## bare (0001)-oriented ruthenium surface, Cl atom (bonded to 3 Ru of the surface; one of 2 alike) of the adsorbed product of the step MoO2Cl* → MoO2* + Cl* (earlier: MoO2Cl2 dissociates at its bond to Cl), coverage 0.99 per nm²
r2SCAN on r2SCAN+rVV10 geometries results
remark: the product may have lower forms
initial-state Bader charge of Cl (no core hole): -0.43 e
Bader charge of Cl with the core hole (hole charge included): -0.01 e
adsorbate Bader electron gain in the core-hole state (overstates charge transfer): 0.65

## a-SiO₂ with OH coverage of 4.1 nm⁻², Cl atom (bonded to In; accepting an H bond from O) of intact adsorbed InCl3, coverage 0.69 per nm²
r2SCAN on r2SCAN+rVV10 geometries results
remark: one small patch, and a learned potential made the glass; the surface is metastable, as it has a lower form
initial-state Bader charge of Cl (no core hole): -0.62 e
Bader charge of Cl with the core hole (hole charge included): 0.09 e
adsorbate Bader electron gain in the core-hole state (overstates charge transfer): 0.10

## cubic RuAl [Pm3̄m, No. 221], interstitial chlorine diffusion, at the highest saddle for diffusion in three dimensions, Cl next to 3 Al and 2 Ru
r²SCAN results
Bader charge on Cl: -1.07 e
Bader atomic volume of chlorine: 14.7 Å^3

## bare amorphous Al2O3, Cl atom (bonded to Al of the surface) of reacted AlMe2Cl (split into C2H6Al (on Al and O) and Cl (on Al)), coverage 0.90 per nm²
r2SCAN on r2SCAN+rVV10 geometries results
remark: one small patch, and a learned potential made the glass; other products may be lower
initial-state Bader charge of Cl (no core hole): -0.81 e
Bader charge of Cl with the core hole (hole charge included): 0.00 e
adsorbate Bader electron gain in the core-hole state (overstates charge transfer): 0.15

## (1̄11)-oriented monoclinic HfO₂ after surface hydroxylation (2.3 × 10¹⁴ terminal and 2.3 × 10¹⁴ bridging OH groups/cm²), Cl atom (in Cl3Hf; bonded to Hf) of reacted HfCl4 (split into Cl3Hf (on Hf and O) and Cl (on Hf)), coverage 0.76 per nm²
r2SCAN on r2SCAN+rVV10 geometries results
remark: other products may be lower
initial-state Bader charge of Cl (no core hole): -0.62 e
Bader charge of Cl with the core hole (hole charge included): 0.10 e
adsorbate Bader electron gain in the core-hole state (overstates charge transfer): 0.26

## bare Si(100), with buckled dimers (p(2×2)), Cl atom (bonded to Si; Cl-Si 2.08 Å; one of 4 alike) of intact adsorbed Si2Cl6, coverage 0.85 per nm²
r2SCAN on r2SCAN+rVV10 geometries results
remark: at best metastable, as a reacted form is lower
initial-state Bader charge of Cl (no core hole): -0.73 e
Bader charge of Cl with the core hole (hole charge included): -0.02 e
adsorbate Bader electron gain in the core-hole state (overstates charge transfer): 0.35
initial-state Cl 2p3/2 CLS range over like atoms (max − min): 0.22 eV

## hydroxyl-covered monoclinic ZrO₂(1̄11) with a bridging OH density of 4.5 × 10¹⁴ cm⁻², Cl atom (in Cl3Si; bonded to Si) of the adsorbed product of the step O-H* + SiCl4 → O-SiCl3* + HCl, coverage 0.75 per nm²
r2SCAN on r2SCAN+rVV10 geometries results
remark: the product may have lower forms
initial-state Bader charge of Cl (no core hole): -0.74 e
Bader charge of Cl with the core hole (hole charge included): 0.04 e
adsorbate Bader electron gain in the core-hole state (overstates charge transfer): 0.14

## bare Mo(110), Cl atom (bonded to 3 Mo of the surface; one of 3 alike) of reacted SiCl4 (split into ClSi (on Mo) and 3 × Cl (on Mo)), coverage 0.89 per nm²
r2SCAN on r2SCAN+rVV10 geometries results
remark: other products may be lower
initial-state Bader charge of Cl (no core hole): -0.62 e
Bader charge of Cl with the core hole (hole charge included): -0.10 e
adsorbate Bader electron gain in the core-hole state (overstates charge transfer): 0.57
initial-state Cl 2p3/2 CLS range over like atoms (max − min): 0.08 eV

## bare (111)-oriented rhodium surface, Cl atom (bonded to 3 Rh of the surface; one of 2 alike) of reacted SOCl2 (split into OS (on Rh) and 2 × Cl (on Rh)), coverage 1.01 per nm²
r2SCAN on r2SCAN+rVV10 geometries results
remark: other products may be lower
initial-state Bader charge of Cl (no core hole): -0.38 e
Bader charge of Cl with the core hole (hole charge included): 0.00 e
adsorbate Bader electron gain in the core-hole state (overstates charge transfer): 0.66